dissociation of Ru(CH3CH(CH2)CH3)Cl(CO)3* into RuCl(CO)3* and CH3CH(CH2)CH3* on Al/Ru-terminated RuAl(110)
functional: rev-vdW-DF2
remark: this method puts whole depositions too far uphill; a ligand is bound by another atom than usual
reaction energy at infinite separation of the adsorbed species: -0.35 eV

the reaction SiH3CH3* → CH3* + SiH3* on Si-terminated TaSi2(10-12) precovered with 11.8 Si per nm², 1.53 nm² cell
functional: RPBE//rev-vdW-DF2
remark: not checked against measurements
reaction energy at infinite separation of the adsorbed species: -1.28 eV

GaN(0001) with three quarters of the topmost Ga atoms bearing OH and the remaining quarter bearing H2O, reaction O-H* + SiH3(NiPr2) → O-SiH3* + HNiPr2 (first ligand exchange), 1.05 nm² simulation cell
functional: RPBE//r2SCAN+rVV10
remark: not checked against measurements; other bonds change too; the polar slab has an unscreened field
E(separated products) − E(separated reactants): -0.35 eV
reaction energy ΔE, separated reactants → adsorbed products (before desorption): 0.12 eV
energy cost of desorbing the gaseous product from the surface: -0.48 eV

MoI4* + SiCl3* → MoI3* + SiCl3I* on the Mo/Si-terminated tetragonal MoSi2(110) surface
functional: rev-vdW-DF2
remark: this method puts whole depositions too far uphill
reaction energy at infinite separation of the adsorbed species: 0.77 eV

amorphous SiO2 of ordinary density, built by bond switching, reaction Si-O + HCl → Si-Cl + H-O of one molecule with one Si-O bond, at one 1.62 Å bond picked for a low transition state, with the attacked Si bonded to 4 O, and the leaving O to 2 Si at an angle of 122° to the bond
functional: PBE0-D3(BJ) on r2SCAN+rVV10 geometries
remark: the same calculation in r2SCAN+rVV10 missed its lab check on reaction energies; the glass is a bond-switching model; the attacked bond doesn't fully break
overall reaction energy from the free gas molecule and guest-free glass to the product (negative if downhill): 0.21 eV

reaction NiCp(NO)* → Ni(cyclo[CCHCHCHCH])(NO)* + H* on Ni-terminated δ-Ni2Si(100) (axes b < a < c) precovered with 15.3 Si per nm², periodic surface cell of 1.05 square nanometres
functional: RPBE//rev-vdW-DF2
remark: this method puts whole depositions too far uphill; the surface itself rearranges; an adsorbed state may be short-lived
reaction energy at infinite separation of the adsorbed species: -0.07 eV

reaction HCOOH* → HCO* + OH* on Ru(0001) precovered with 2.5 acac per nm², 1.59 nm² cell, acac: acetylacetonate
functional: r2SCAN+rVV10//rev-vdW-DF2
remark: not checked against measurements; an adsorbed state may be short-lived
reaction energy at infinite separation of the adsorbed species: -0.95 eV

dissociation of adsorbed Al(CH3)2 into adsorbed Al(CH3) and CH3 on mixed Al/Co-terminated CoAl(110) precovered with 14.3 aluminum atoms per nm², periodic surface cell of 0.91 square nanometres
functional: RPBE//rev-vdW-DF2
remark: this method puts whole depositions too far uphill; an adsorbed state may be short-lived
reaction energy at infinite separation of the adsorbed species: -1.33 eV